Within DFT (r2SCAN), a hole trapped by its own lattice distortion in Ag₂GeO₃ [P2₁2₁2₁] is found to have a trapping energy of 0.04 eV, an E_t − E_v of 0.46 eV, a lattice deformation energy of 0.42 eV and a migration barrier of 0.04 eV.